Computed values

compound; symmetry; functional; result
spinel CuCrTiS4; Imma; DFT-r2SCAN; "density of states within about 0.4 eV of the Fermi level 0.155 states/eV per atom; spin polarisation near the Fermi level 20.61 %; largest spin moment on one atom 2.976 μB"
cubic WCo; Pm-3m; DFT-PBEsol; "density of states within about 0.4 eV of the Fermi level 1.459 states/eV per atom; highest zone-centre vibration of the computed cell 130.2 cm⁻¹; largest spin moment on one atom 0.999 μB"
hexagonal NbCo6Ge4Si2; P-6m2; DFT-r2SCAN; density of states within about 0.4 eV of the Fermi level 0.589 states/eV per atom
ReMoSe4; P21/m; DFT-PBE; density of states within about 0.4 eV of the Fermi level 0.328 states/eV per atom